DFT results

formula  space group  functional  formation energy [eV/atom]
Al4Si2C5  C2/c  DFT (r2SCAN)  -0.22
BaTi2As2O  P4/mmm  DFT (r2SCAN)  -1.82
RbKCuVSe4  C2  r2SCAN+rVV10  -1.05
Y5Se6S2  P4_332  DFT (r2SCAN)  -2.06